Simulation summary

- (11-20)-oriented Cs2HgK2Sb2 surface [R-3m], thickness t = 6.1 Å: DFT-LDA electron affinity 1.13 eV
- YFBr2, Te substituting for Br in a sheet, 1 in 18: r2SCAN meta-GGA electron affinity 5.45 eV
- digallium triselenide [C2/m], two-dimensional crystal, 1L: r2SCAN meta-GGA electron affinity 3.83 eV
- (100)-oriented N2NbY surface [Pnma], thickness t = 5.6 Å: HSE06 hybrid DFT (remark: doubtful: this k-mesh is coarse for a metal) electron affinity 3.50 eV
- (11-20)-oriented HgS4Zn3 surface [P3m1], thickness t = 9.6 Å: r2SCAN+rVV10 electron affinity 4.10 eV
- (100)-oriented CdC4N2H4Cl2 surface [C2/m], thickness t = 11.5 Å: r2SCAN meta-GGA electron affinity 4.01 eV
- (100)-oriented CuSbSe surface [Pmn2_1], thickness t = 3.8 Å: DFT (PBEsol) electron affinity 4.21 eV
- (100)-oriented AsBiSr3 surface [Pmmn], thickness t = 7.2 Å: r2SCAN meta-GGA electron affinity 3.51 eV
- MgLa2SiO6 [I4/m], (100) surface, 8.0 Å film: PBEsol+D3(BJ) electron affinity 2.26 eV
- (001)-oriented BaSe2Te surface [C2/c], thickness t = 7.2 Å: MGGAC electron affinity 4.06 eV
- YScO3 [R-3], (10-11) surface, 13.6 Å film: HSE06 hybrid DFT electron affinity 1.22 eV
- Cs2MgBr4 [I4/mmm], (100) surface, 8.0 Å film: r2SCAN+SOC electron affinity 1.63 eV
- AgPbI3 [Cmc21], sheet, 2 layers: HSE06+D3(BJ) electron affinity 3.59 eV
- CsSnSb [C2/m], (110) surface, 8.4 Å film: DFT (PBEsol) electron affinity 3.25 eV
- (100)-oriented copper niobate surface [P-1], thickness t = 14.6 Å: r2SCAN+D3(BJ) (remark: not the ground state) electron affinity 5.24 eV
- Cs2UO4 [I4/mmm], (100) surface, 8.7 Å film: PBEsol+U electron affinity 1.51 eV
- Y5ScN6 [C2/m], (010) surface, 15.3 Å film: r2SCAN+rVV10 electron affinity 2.29 eV
- (11-20)-oriented HgTe3Zn2 surface [P3m1], thickness t = 6.6 Å: r2SCAN meta-GGA electron affinity 3.68 eV
- (010)-oriented HfO8SiTi2 surface [Cmm2], thickness t = 9.7 Å: DFT (PBEsol) electron affinity 5.86 eV
- Sr5N2Se2 [C2/m], (100) surface, 11.5 Å film: vdW-DF-cx electron affinity 1.89 eV
- (100)-oriented Al5PSb4 surface [I-4], thickness t = 19.0 Å: HSE06 hybrid DFT electron affinity 4.29 eV
- (100)-oriented H2KMnO5P surface [Pmn2_1], thickness t = 11.3 Å: rSCAN (remark: not the ground state) electron affinity 1.74 eV
- (11-20)-oriented CaCu2MgP2 surface [P-3m1], thickness t = 3.9 Å: DFT-LDA electron affinity 4.04 eV
- Sr2TiO3F2 [P4/nmm], (100) surface, 7.5 Å film: r2SCAN meta-GGA electron affinity 2.19 eV